Simulation summary

Ga2SnO4 [Ama2, no. 40] | r2SCAN meta-GGA | DOS effective mass md* of the conduction band 1.3 m_0 | NC (300 K) 3.8e+19 cm⁻³ | ΔE to next CB 0.45 eV | effective mass of a hole (m*h) 2.9 m_0 | valence band DOS mass 8.5 m_0 | effective DOS Nv (T = 300 K) 6.2e+20 cm⁻³
Ba3Ir2H12 [P-3m1, no. 164] | r2SCAN meta-GGA | DOS effective mass md* of the conduction band 2.4 m_0 | NC (300 K) 9.3e+19 cm⁻³ | ΔE to next CB 0.69 eV | effective mass of a hole (m*h) 18 m_0 | valence band DOS mass 30 m_0 | effective DOS Nv (T = 300 K) 4.1e+21 cm⁻³
Na4BiSc3S8 [R-3m, no. 166] | r2SCAN meta-GGA | DOS effective mass md* of the conduction band 1.7 m_0 | NC (300 K) 5.5e+19 cm⁻³ | ΔE to next CB 0.00 eV | effective mass of a hole (m*h) 1.4 m_0 | valence band DOS mass 6.4 m_0 | effective DOS Nv (T = 300 K) 4.1e+20 cm⁻³
C8H6Cl2CuN2 [C2/m] | r²SCAN+rVV10 | DOS effective mass md* of the conduction band 13 m_0 | NC (300 K) 1.1e+21 cm⁻³ | energy of the next same-spin conduction band above the lowest conduction band 0.00 eV | effective mass of a hole (m*h) 10 m_0 | valence band DOS mass 16 m_0 | effective DOS Nv (T = 300 K) 1.5e+21 cm⁻³
C4H14N2O10Te2V2 [P-1] | r²SCAN+U+rVV10 | DOS effective mass md* of the conduction band 8.1 m_0 | NC (300 K) 5.8e+20 cm⁻³ | ΔE to next CB 0.08 eV | effective mass of a hole (m*h) 4.2 m_0 | valence band DOS mass 6.5 m_0 | effective DOS Nv (T = 300 K) 4.2e+20 cm⁻³
C8H13NO3 [P-1, no. 2] | r²SCAN+rVV10 | DOS effective mass md* of the conduction band 4.5 m_0 | NC (300 K) 2.4e+20 cm⁻³ | ΔE to next CB 0.21 eV | effective mass of a hole (m*h) 6.7 m_0 | valence band DOS mass 7.5 m_0 | effective DOS Nv (T = 300 K) 5.1e+20 cm⁻³
Bi3Mn2O7 [P2_1, no. 4] | r²SCAN+U | DOS effective mass md* of the conduction band 2.1 m_0 | NC (300 K) 7.4e+19 cm⁻³ | energy of the next same-spin conduction band above the lowest conduction band 1.01 eV | effective mass of a hole (m*h) 3.6 m_0 | valence band DOS mass 11 m_0 | effective DOS Nv (T = 300 K) 9.4e+20 cm⁻³
K3LaCl6 [P2_1/c, no. 14] | r²SCAN+rVV10 | DOS effective mass md* of the conduction band 39 m_0 | NC (300 K) 6.1e+21 cm⁻³ | ΔE to next CB 0.00 eV | effective mass of a hole (m*h) 17 m_0 | valence band DOS mass 19 m_0 | effective DOS Nv (T = 300 K) 2.1e+21 cm⁻³
Ba8AsP3Br4 [R-3m, no. 166] | r²SCAN+rVV10 | DOS effective mass md* of the conduction band 1.1 m_0 | NC (300 K) 2.9e+19 cm⁻³ | ΔE to next CB 0.00 eV | effective mass of a hole (m*h) 4.5 m_0 | valence band DOS mass 7.2 m_0 | effective DOS Nv (T = 300 K) 4.8e+20 cm⁻³
hexagonal perovskite barium nickelate | r²SCAN+U | DOS effective mass md* of the conduction band 6.7 m_0 | NC (300 K) 4.3e+20 cm⁻³ | ΔE to next CB 0.00 eV | effective mass of a hole (m*h) 3.6 m_0 | valence band DOS mass 5.6 m_0 | effective DOS Nv (T = 300 K) 3.4e+20 cm⁻³
Na4HfO4 [P-1, no. 2] | r2SCAN meta-GGA | DOS effective mass md* of the conduction band 0.51 m_0 | NC (300 K) 9.2e+18 cm⁻³ | ΔE to next CB 1.55 eV | effective mass of a hole (m*h) 16 m_0 | valence band DOS mass 18 m_0 | effective DOS Nv (T = 300 K) 1.9e+21 cm⁻³
K2PdH4 [I4/mmm, no. 139] | r2SCAN meta-GGA | DOS effective mass md* of the conduction band 1.0 m_0 | NC (300 K) 2.5e+19 cm⁻³ | ΔE to next CB 1.21 eV | effective mass of a hole (m*h) 8.9 m_0 | valence band DOS mass 16 m_0 | effective DOS Nv (T = 300 K) 1.6e+21 cm⁻³
CaReO4I [C2/m, no. 12] | r²SCAN+rVV10 | DOS effective mass md* of the conduction band 3.1 m_0 | NC (300 K) 1.4e+20 cm⁻³ | ΔE to next CB 0.00 eV | effective mass of a hole (m*h) 7.3 m_0 | valence band DOS mass 8.0 m_0 | effective DOS Nv (T = 300 K) 5.7e+20 cm⁻³
KNiScCl6 [P312, no. 149] | r²SCAN+U+rVV10 | DOS effective mass md* of the conduction band 8.9 m_0 | NC (300 K) 6.7e+20 cm⁻³ | energy of the next same-spin conduction band above the lowest conduction band 0.00 eV | energy offset to the CBM of the other spin channel 0.62 eV | effective mass of a hole (m*h) 6.8 m_0 | valence band DOS mass 7.1 m_0
K2Bi2SnS6 [C2/m, no. 12] | r²SCAN+rVV10 | DOS effective mass md* of the conduction band 1.5 m_0 | NC (300 K) 4.6e+19 cm⁻³ | ΔE to next CB 1.19 eV | effective mass of a hole (m*h) 0.77 m_0 | valence band DOS mass 2.2 m_0 | effective DOS Nv (T = 300 K) 8.1e+19 cm⁻³
NaIn2CrCl6 [P2_1/c, no. 14] | r²SCAN+U+rVV10 | DOS effective mass md* of the conduction band 2.8 m_0 | NC (300 K) 1.2e+20 cm⁻³ | energy of the next same-spin conduction band above the lowest conduction band 0.07 eV | effective mass of a hole (m*h) 2.4 m_0 | valence band DOS mass 6.2 m_0 | effective DOS Nv (T = 300 K) 3.8e+20 cm⁻³